DFT results

At the PET-OMat-S (machine-learned potential) level, tantala in Pmmn (+0.75% (001) biaxial strain) shows a lowest q = 0 optical phonon frequency ν_opt (minus sign if imaginary) of 23.53 cm-1.

According to CHGNet 0.3.0 (machine-learned potential), TaCrC2 in P-6m2 has a mean atomic volume of 11.5 A^3/atom.